Computed values

Calculations on Be3Cd3S5Se (P3m1) (+1% uniaxial strain along [0001]) with DFT-r2SCAN yield a mean transverse strain of -0.302 %.
With DFT-PBEsol, we obtain for AgAlAu (R3m) a density of states within about 0.2 eV of the Fermi level of 0.273 states/eV per atom and a mean Fermi velocity of 9.838 10⁵ m/s.
Calculations on NaPb3 (P4/mmm) (-2.25% biaxial strain in the (110) plane) with DFT (LDA) (remark: doubtful) yield a density of states within about 0.2 eV of the Fermi level of 0.463 states/eV per atom, a mean Fermi velocity of 6.120 10⁵ m/s, an energy relative to the unstrained cell of 2.737 meV/atom and a mean in-plane stress, positive in tension of -1.218 GPa.
Calculations on AlCoGa (F-43m) with DFT-PBE yield a volume of 15.2 Å³/atom.